Computed values

low-density non-crystalline InGaZnO4 (mass density 4.75 g/cm³), Ga atom (bonded to 4 O; 3.96 Å from the defect) at an O vacancy holding two H (charge 0; as two H on metals; the missing O was bonded to 1 In and 3 Zn; nearest metals Zn at 1.9 Å, In at 2.0 Å, Zn at 2.1 Å, Zn at 2.9 Å and Zn at 3.1 Å) by DFT (r2SCAN) (remark: such values missed their lab check; a learned potential made the glass) → NQCC C_Q for Ga-71 15.9 MHz, η (EFG) 0.65
amorphous indium zinc oxide (In:Zn = 1:2) with self-trapped holes forming a peroxide defect of charge +2, on atoms within a few Å of an O site at the top of the valence band, originally bonded to Zn at 1.89 Å, Zn at 2.00 Å, In at 2.17 Å, In at 2.51 Å by HSE06 (relaxed in HSE06) (remark: a learned potential made the glass; not checked against measurements, and a related check on crystals missed; one site in one model; includes a lasting rearrangement of the glass) → effective correlation energy U -0.29 eV
amorphous 2:1:1 indium-gallium-zinc oxide, Ga atom (neighbours O at 1.81, 1.88 and 1.90 Å; nearest metal Zn at 3.14 Å; 1.75 Å from the defect) with the most spin in its sphere at an O vacancy (charge +1; the missing O was bonded to 1 In and 2 Ga; nearest metals Ga at 1.8 Å, In at 2.0 Å, Ga at 2.2 Å, Zn at 3.4 Å and In at 3.6 Å) by LAK on r2SCAN geometries (remark: a learned potential made the glass; this form is never the stable one in HSE06) → s-projected atomic spin population (PAW sphere) 0.093 electrons, p-orbital spin population in the atom's PAW sphere 0.104 electrons, d spin density integrated over the atom's PAW sphere 0.004 electrons
4H-SiC(11-20) with an overlayer of SiO2, O atom (bonded to 1 C at 1.20 Å; bonded to the added C; 1.8 Å into the amorphous SiO2 from the interface) at interstitial C (charge 0; 0.8 Å into the amorphous SiO2 from the interface) in a stack by r2SCAN ΔSCF on HSE06 geometries (remark: atoms' shifts narrowly missed their lab check; one small model of the interface; atoms move off their sites) → E_B(O 1s, with defect) − E_B(O 1s, same atom without defect) -0.85 eV
the aqueous cleavage of the Ta-O bond of TaO(OH)2-OTaO(OH)2 (a cluster model of Ta2O5) by H2SO4, 3 further explicit waters, etchant at 1 mol/L, its parts already together, a path on which the metal first binds the new group by LC-ωPBE-D3(BJ)/SMD//B3LYP-D4 (remark: this method missed its lab check; includes the metal's uptake of water; the metal may hold too few waters; forms with a further bridge, which can be much lower, were left out) → Gibbs free energy of the reactant complex relative to the separated reactants at 25 °C -106.8 kJ mol⁻¹, ΔG‡(TS1) vs. separated reactants (Ta–O formation + H transfer, 25 °C) -95.8 kJ mol⁻¹, relative free energy ΔG of IM1 at 25 °C (bond still intact, new ligand other than water at the metal centre, separated reactants taken as zero) -142.9 kJ mol⁻¹, relative free energy of the second transition structure (H transfer) at 25 °C, with the sum of the isolated reactants set to zero -110.8 kJ mol⁻¹, relative Gibbs energy ΔG of INT2 (bond uncleaved, incoming non-water group bound to the metal, 25 °C, separated reactants as zero) -116.6 kJ mol⁻¹, Gibbs free energy of the third intermediate (bond intact, new non-water ligand on the metal) relative to the separated reactants at 25 °C -88.3 kJ mol⁻¹
amorphous Si3N4 surface with 4.3 NH2 nm⁻² and 4.3 NH nm⁻², bis(ethylcyclopentadienyl)ruthenium adsorbed on a full inhibitor layer of butylamine (bound by BuNH2 → C4H11N*; 1.7 per nm²), 1.16 nm² slab cell, gas phase at 10 Pa by transition-state theory on rev-vdW-DF2//r2SCAN+rVV10 (remark: not checked against measurements; one patch of a glass that a learned potential made; the reference layer relaxed to a lower form; the slab has a lower form; with estimated vibrations) → common logarithm of the fraction of sites occupied by the intact molecule at equilibrium at 250 °C, disregarding reactions -5.9
an isolated pair of neutral As and Cd atoms, lowest electronic state found, head-on collision, by centre-of-mass energy by scalar-relativistic PBE0 (remark: not checked against measurements) → minimum interatomic separation R_min in a collision at 1 eV 2.122 Å, minimum interatomic separation R_min in a collision at 3 eV 1.911 Å, minimum interatomic separation R_min in a collision at 10 eV 1.653 Å, minimum interatomic separation R_min in a collision at 30 eV 1.397 Å, minimum interatomic separation R_min in a collision at 100 eV 1.124 Å, minimum interatomic separation R_min in a collision at 300 eV 0.893 Å
the gas-phase ligand exchange SiH2Cl2 + AlI3 → SiH2ClI + AlClI2 by ωB97X-D3(BJ) → Si-I distance (new bond, first product) 2.41 Å, Mayer bond order of the new Si-I bond in the first product 1.18, Si Hirshfeld charge (first product) 0.30 e
the aqueous equilibrium [Al(C3H2O4)(H2O)4]⁺ ⇌ [Al(C3H2O4)(OH)(H2O)3] + H⁺, ligand, in any protonation state: malonate by ωB97M-V/SMD//B3LYP-D4 with no outer waters and a literature proton hydration energy (remark: this method missed its lab check; the method's mean absolute error on like measurements is 4.1 log units) → pKa (25 °C) 0.9, standard reaction Gibbs energy at 25 °C 5.3 kJ mol⁻¹
ruthenium (Ru) (No. 194), cleavage along a (0001) plane decorated with H interstitials, 15.79 H atoms/nm² (1 per primitive in-plane cell), charge-neutral supercell, cleaved between atomic layers 2.13 Å apart by RPBE on rescaled r2SCAN geometries → relaxed ΔW_sep per H atom (bulk-to-surface E_seg, negative if embrittling) -0.83 eV, relative change in relaxed W_sep vs. the pure crystal -42.8 %
the reaction SiH3N(C(CH3)(NCH3))(CH3)* → Me-amd* + SiH3* on Si-terminated NiSi2(111), Me-amd: N,N'-dimethylacetamidinate by harmonic transition-state theory on r2SCAN+rVV10//rev-vdW-DF2 (remark: the same calculation in rev-vdW-DF2 missed its lab check on barriers; it probably has a faster way to split) → log10(k_1/s⁻¹), forward step, T = 200 °C 8.4, log10(k_1/s⁻¹), forward step, T = 300 °C 9.1, log10(k_1/s⁻¹), forward step, T = 400 °C 9.5, log10 of the reverse reaction rate per site in s⁻¹ at unit coverages and 300 °C 0.4, log10 of the fraction of gas-phase collisions with the surface that lead to reaction at 300 °C -0.3
borosilicate glass with four B to 15 Si (modelled as Si30B8O72), reaction Si-O + HF → Si-F + H-O of one molecule with one Si-O bond, lowest found in a search over such bonds by rev-vdW-DF2 on r2SCAN+rVV10 geometries (remark: the same calculation in r2SCAN+rVV10 missed its lab check on reaction energies; the glass is a bond-switching model) → ΔE_rxn (vs. free molecule + empty glass, negative = favourable) -0.80 eV